formula & space group & functional & result \\
\hline
NaAg2AsCl6 & R3, #146 & r²SCAN+rVV10 & absolute value of the nuclear quadrupole coupling constant of arsenic 4.01 MHz; highest-frequency As NQR line 2.01 MHz \\
ThNiSiH & P3m1, #156 & DFT (r2SCAN) & absolute value of the nuclear quadrupole coupling constant of hydrogen 0.013 MHz; highest-frequency H NQR line 0.009 MHz \\
Ba2SrCa9 & P4/mmm, #123 & DFT (r2SCAN) & absolute value of the nuclear quadrupole coupling constant of strontium 2.31 MHz; highest-frequency Sr NQR line 0.386 MHz \\
Ba3Ti3O6(BO3)2 & P-62m, #189 & DFT (r2SCAN) & absolute value of the nuclear quadrupole coupling constant of titanium 29.7 MHz; highest-frequency Ti NQR line 6.33 MHz; boron electric field gradient (Vzz) 2.37 ×10²¹ V/m²; electric field gradient asymmetry η at the boron nucleus 0.00; absolute value of the nuclear quadrupole coupling constant of boron 2.33 MHz; highest-frequency B NQR line 1.16 MHz \\
VCoAl5 & P4/mmm, #123 & DFT (r2SCAN) & absolute value of the nuclear quadrupole coupling constant of cobalt 27.5 MHz; highest-frequency Co NQR line 5.88 MHz \\
Sc2O2Se & P63/mmc & DFT (r2SCAN) & absolute value of the nuclear quadrupole coupling constant of oxygen 1.27 MHz; highest-frequency O NQR line 0.381 MHz; selenium electric field gradient (Vzz) 5.92 ×10²¹ V/m²; electric field gradient asymmetry η at the selenium nucleus 0.00 \\
C10H4F2I2N2 & C2/c, #15 & r²SCAN+rVV10 & absolute value of the nuclear quadrupole coupling constant of iodine 1975 MHz; highest-frequency I NQR line 590 MHz; fluorine electric field gradient (Vzz) 26.7 ×10²¹ V/m²; electric field gradient asymmetry η at the fluorine nucleus 0.22 \\
Gd(OH)S & P21/m, #11 & DFT (r2SCAN) & absolute value of the nuclear quadrupole coupling constant of oxygen 6.92 MHz; highest-frequency O NQR line 2.08 MHz; hydrogen electric field gradient (Vzz) 4.15 ×10²¹ V/m²; electric field gradient asymmetry η at the hydrogen nucleus 0.01; absolute value of the nuclear quadrupole coupling constant of hydrogen 0.287 MHz; highest-frequency H NQR line 0.216 MHz \\